First-principles data

Calculations on Bi3NbO7 [P-1] with HSE yield an electronic contribution to the dielectric constant of 5.69, a refractive index (RI) of 2.38, a refractive index anisotropy (Δn) of 0.057, a normal-incidence reflectance below the band gap of 0.167 and an electronic polarizability α_e of 23.9 Å³ per formula unit.

With HSE, we obtain for Sr4OF6 [P42/nmc] an electronic contribution to the dielectric constant of 2.22, a refractive index (RI) of 1.49, a refractive index anisotropy (Δn) of 0.008, a normal-incidence reflectance below the band gap of 0.039 and an electronic polarizability α_e of 13.3 Å³ per formula unit.

With r²SCAN, we obtain for B2SeS2 [I41md] an electronic contribution to the dielectric constant of 6.17, an ε_ion of 0.95, a refractive index (RI) of 2.48, a refractive index anisotropy (Δn) of 0.092, a normal-incidence reflectance below the band gap of 0.181 and an electronic polarizability α_e of 12.0 Å³ per formula unit.

Calculations on Rb2PtH4 [P42/mnm] with r²SCAN yield an electronic contribution to the dielectric constant of 2.73, an ε_ion of 2.64, a refractive index (RI) of 1.65, a refractive index anisotropy (Δn) of 0.024, a normal-incidence reflectance below the band gap of 0.060 and an electronic polarizability α_e of 12.6 Å³ per formula unit.

Calculations on BaCa2O3 [P-3m1] with HSE yield an electronic contribution to the dielectric constant of 3.56, a refractive index (RI) of 1.89, a refractive index anisotropy (Δn) of 0.000, a normal-incidence reflectance below the band gap of 0.094 and an electronic polarizability α_e of 10.6 Å³ per formula unit.

Measurements on La2Si2O7 (phase not stated) find a refractive index of 1.752 (at 589 nm, least principal value). With HSE, we obtain for lanthanum disilicate (La2Si2O7) [P21/c] an electronic contribution to the dielectric constant of 3.07, a refractive index (RI) of 1.75, a refractive index anisotropy (Δn) of 0.068, a normal-incidence reflectance below the band gap of 0.075 and an electronic polarizability α_e of 15.6 Å³ per formula unit.

Calculations on Mg2OS [Pmmn] with r²SCAN yield an electronic contribution to the dielectric constant of 4.14, an ε_ion of 10.0, a refractive index (RI) of 2.04, a refractive index anisotropy (Δn) of 0.077, a normal-incidence reflectance below the band gap of 0.116 and an electronic polarizability α_e of 6.77 Å³ per formula unit.

With HSE, we obtain for Pr2NiO4 [P42/ncm] an electronic contribution to the dielectric constant of 4.56, a refractive index (RI) of 2.14, a refractive index anisotropy (Δn) of 0.077, a normal-incidence reflectance below the band gap of 0.131 and an electronic polarizability α_e of 12.1 Å³ per formula unit.

In experiments on Nd2O3 (P-3m1), the refractive index is 2 (at 589 nm). With HSE, we obtain for Nd2O3 [P-3m1] an electronic contribution to the dielectric constant of 4.14, a refractive index (RI) of 2.03, a refractive index anisotropy (Δn) of 0.035, a normal-incidence reflectance below the band gap of 0.116 and an electronic polarizability α_e of 9.45 Å³ per formula unit.

With r²SCAN, we obtain for Y2VO4(AsO4) [I-4m2] an electronic contribution to the dielectric constant of 3.65, an ε_ion of 6.51, a refractive index (RI) of 1.91, a refractive index anisotropy (Δn) of 0.160, a normal-incidence reflectance below the band gap of 0.098 and an electronic polarizability α_e of 17.7 Å³ per formula unit.

With r²SCAN+U and HSE06, we obtain for MgV3O6 [P1] an electronic contribution to the dielectric constant of 4.91, an ε_ion of 7.30, a refractive index (RI) of 2.22, a refractive index anisotropy (Δn) of 0.243, a normal-incidence reflectance below the band gap of 0.143 and an electronic polarizability α_e of 15.2 Å³ per formula unit.

With r²SCAN+U and HSE06, we obtain for CrH2P3O10 [P21/c] an electronic contribution to the dielectric constant of 2.58, an ε_ion of 2.27, a refractive index (RI) of 1.61, a refractive index anisotropy (Δn) of 0.008, a normal-incidence reflectance below the band gap of 0.054 and an electronic polarizability α_e of 15.1 Å³ per formula unit.

Calculations on scheelite erbium orthovanadate with r²SCAN yield an electronic contribution to the dielectric constant of 4.67, an ε_ion of 10.8, a refractive index (RI) of 2.16, a refractive index anisotropy (Δn) of 0.103, a normal-incidence reflectance below the band gap of 0.135 and an electronic polarizability α_e of 9.04 Å³ per formula unit.

Calculations on CaSi(BO3)2 [R-3] with HSE yield an electronic contribution to the dielectric constant of 2.89, a refractive index (RI) of 1.70, a refractive index anisotropy (Δn) of 0.092, a normal-incidence reflectance below the band gap of 0.067 and an electronic polarizability α_e of 8.71 Å³ per formula unit.

Calculations on BaCuO2(O2) [P-1] with r²SCAN and HSE06 yield an electronic contribution to the dielectric constant of 4.09, an ε_ion of 5.03, a refractive index (RI) of 2.02, a refractive index anisotropy (Δn) of 0.587, a normal-incidence reflectance below the band gap of 0.114 and an electronic polarizability α_e of 10.9 Å³ per formula unit.

Calculations on GeSbP [Pm] with r²SCAN and r²SCAN+rVV10 yield an electronic contribution to the dielectric constant of 15.7, an ε_ion of 1.58, a refractive index (RI) of 3.96, a refractive index anisotropy (Δn) of 0.979, a normal-incidence reflectance below the band gap of 0.356 and an electronic polarizability α_e of 15.1 Å³ per formula unit.

Calculations on ZnGaAlTe4 [I-4] with r²SCAN and r²SCAN+rVV10 yield an electronic contribution to the dielectric constant of 8.15, an ε_ion of 2.41, a refractive index (RI) of 2.85, a refractive index anisotropy (Δn) of 0.019, a normal-incidence reflectance below the band gap of 0.231 and an electronic polarizability α_e of 35.7 Å³ per formula unit.

Calculations on pyrite-type platinum diarsenide with r²SCAN yield an electronic contribution to the dielectric constant of 23.5, an ε_ion of 3.79, a refractive index (RI) of 4.85, a refractive index anisotropy (Δn) of 0.000, a normal-incidence reflectance below the band gap of 0.433 and an electronic polarizability α_e of 11.4 Å³ per formula unit.

In experiments on Ba3GeO5 (tetragonal), the refractive index is 1.9 (at 589 nm, least principal value). With HSE, we obtain for Ba3GeO5 [P4/ncc] an electronic contribution to the dielectric constant of 3.49, a refractive index (RI) of 1.87, a refractive index anisotropy (Δn) of 0.016, a normal-incidence reflectance below the band gap of 0.092 and an electronic polarizability α_e of 17.0 Å³ per formula unit.

With HSE, we obtain for Ruddlesden–Popper Sr4Cr3O10 an electronic contribution to the dielectric constant of 5.65, a refractive index (RI) of 2.38, a refractive index anisotropy (Δn) of 0.137, a normal-incidence reflectance below the band gap of 0.166 and an electronic polarizability α_e of 29.4 Å³ per formula unit.

Calculations on Ga2MoO6 [P42/mnm] with HSE yield an electronic contribution to the dielectric constant of 5.39, a refractive index (RI) of 2.32, a refractive index anisotropy (Δn) of 0.145, a normal-incidence reflectance below the band gap of 0.158 and an electronic polarizability α_e of 13.2 Å³ per formula unit.

Calculations on pyrite-type GeN2 with r²SCAN yield an electronic contribution to the dielectric constant of 6.70, an ε_ion of 8.06, a refractive index (RI) of 2.59, a refractive index anisotropy (Δn) of 0.000, a normal-incidence reflectance below the band gap of 0.196 and an electronic polarizability α_e of 4.00 Å³ per formula unit.

Calculations on Bi2(SeO3)3 [P21/c] with r²SCAN yield an electronic contribution to the dielectric constant of 4.18, an ε_ion of 16.1, a refractive index (RI) of 2.05, a refractive index anisotropy (Δn) of 0.055, a normal-incidence reflectance below the band gap of 0.118 and an electronic polarizability α_e of 26.9 Å³ per formula unit.

With r²SCAN and r²SCAN+rVV10, we obtain for LaMg3Sb3 [R-3] an electronic contribution to the dielectric constant of 10.5, an ε_ion of 7.31, a refractive index (RI) of 3.25, a refractive index anisotropy (Δn) of 0.184, a normal-incidence reflectance below the band gap of 0.280 and an electronic polarizability α_e of 39.2 Å³ per formula unit.

When MoSi2 (C11b, I4/mmm) is measured, the refractive index is 2.282 (single crystal, at 288.3 nm, along c, ellipsometry). With HSE, we obtain for β-MoSi2 [P6222] an electronic contribution to the dielectric constant of 23.1, a refractive index (RI) of 4.81, a refractive index anisotropy (Δn) of 0.279, a normal-incidence reflectance below the band gap of 0.430 and an electronic polarizability α_e of 8.39 Å³ per formula unit.

Calculations on Ca3HfZr2N6 [C2/m] with HSE yield an electronic contribution to the dielectric constant of 7.42, a refractive index (RI) of 2.72, a refractive index anisotropy (Δn) of 0.265, a normal-incidence reflectance below the band gap of 0.214 and an electronic polarizability α_e of 25.7 Å³ per formula unit.

Calculations on AsOF [P21] with HSE yield an electronic contribution to the dielectric constant of 2.79, a refractive index (RI) of 1.67, a refractive index anisotropy (Δn) of 0.150, a normal-incidence reflectance below the band gap of 0.063 and an electronic polarizability α_e of 4.27 Å³ per formula unit.

Calculations on HoSF [P4/nmm] with HSE yield an electronic contribution to the dielectric constant of 5.14, a refractive index (RI) of 2.27, a refractive index anisotropy (Δn) of 0.279, a normal-incidence reflectance below the band gap of 0.151 and an electronic polarizability α_e of 6.57 Å³ per formula unit.

Calculations on double perovskite bismuth iron chromium oxide with r²SCAN+U and HSE06 yield an electronic contribution to the dielectric constant of 6.28, an ε_ion of 38.1, a refractive index (RI) of 2.50, a refractive index anisotropy (Δn) of 0.095, a normal-incidence reflectance below the band gap of 0.184 and an electronic polarizability α_e of 18.7 Å³ per formula unit.

With HSE, we obtain for AgSn2(PO4)3 [R-3c] an electronic contribution to the dielectric constant of 2.71, a refractive index (RI) of 1.65, a refractive index anisotropy (Δn) of 0.020, a normal-incidence reflectance below the band gap of 0.060 and an electronic polarizability α_e of 21.2 Å³ per formula unit.

With HSE, we obtain for KCd(CO3)F [P-6c2] an electronic contribution to the dielectric constant of 2.43, a refractive index (RI) of 1.56, a refractive index anisotropy (Δn) of 0.124, a normal-incidence reflectance below the band gap of 0.048 and an electronic polarizability α_e of 7.80 Å³ per formula unit.

With r²SCAN, we obtain for La3BiO6 [R-3] an electronic contribution to the dielectric constant of 4.50, a refractive index (RI) of 2.12, a refractive index anisotropy (Δn) of 0.048, a normal-incidence reflectance below the band gap of 0.129, an electronic polarizability α_e of 23.3 Å³ per formula unit and a maximum polar-mode LO frequency ω_LO of 533 cm^-1.